Simulation summary

Calculations on the (10-11) epsilon-Fe3Ge surface (15.1 Å film) with optPBE-vdW (remark: doubtful: it includes the strain energy of another functional's geometry) yield a surface energy of 2.1 J/m².
Calculations on a neutral Mn vacancy defect (site 2 of 2) in SrMnBi2 (C2, no. 5) (32-atom cell) with PBEsol yield a mean outward shift of the defect site's first shell of neighbours of -0.198 Å and a largest shift of a host atom of 0.263 Å.